Calculated properties

crystal; system; theory; remark; result
amorphous In-Ga-Zn-O (In:Ga:Zn = 3:1:1); "In atom (neighbours O at 2.02, 2.11, 2.19 and 2.19 Å; H at 1.91 Å; nearest metal In at 3.04 Å; 1.91 Å from the defect) at interstitial H (charge -1; as H on metal; nearest metals In at 1.9 Å, In at 1.9 Å, Ga at 2.7 Å, Zn at 3.0 Å and Zn at 3.0 Å)"; HSE06 on r2SCAN geometries; "such values missed their lab check, which had only other elements; a learned potential made the glass; usually not the lowest form at this charge; includes a lasting rearrangement of the glass"; "¹¹⁵In quadrupole coupling C_Q (eQV_zz/h) -254 MHz; quadrupole asymmetry parameter η 0.70"
H-covered Ge(110); "reaction BH3(g) + H* → BH2* + H2(g) (exchange with a surface group; the two bonds swap partners) at a surface Ge atom, 1.36 nm² cell"; ωB97M-V//r2SCAN+rVV10; not checked against measurements; E_rxn (separated products vs. separated reactants) 0.29 eV
bare W(110); "reaction HfCp(NMe2)3 → C11H22HfN3* + H* (by C-H scission; HfCp(NMe2)3 = (cyclopentadienyl)tris(dimethylamido)hafnium) at a full inhibitor layer of diethyl sulfide (bound by Et2S → C2H5S* + C2H5*; 2.7 per nm²), 1.48 nm² cell"; r2SCAN+rVV10; "not checked against measurements; the inhibitors move aside, over an unknown barrier"; "ETS − E(separated reactants) 0.79 eV; activation barrier relative to the adsorbed state 1.57 eV; shift of the transition-state energy by the inhibitor, inhibited less uninhibited surface, each at its best site 4.00 eV; reaction energy to the adsorbed products, relative to the separated reactants 0.45 eV"
orthorhombic (oIII, Pca2_1) Hf0.75Zr0.25O2 with 4.69% of its oxygen sites left vacant without charge compensation; stress-free, one quasi-random Hf24Zr8O61 cell, lowest unconstrained path found for polarization reversal in 32 formula units; HSE06 on r2SCAN+rVV10 geometries; "not checked against measurements; the saddle is unconfirmed; a path that begins at a vacancy wasn't tried"; ferroelectric switching barrier 71.7 meV per formula unit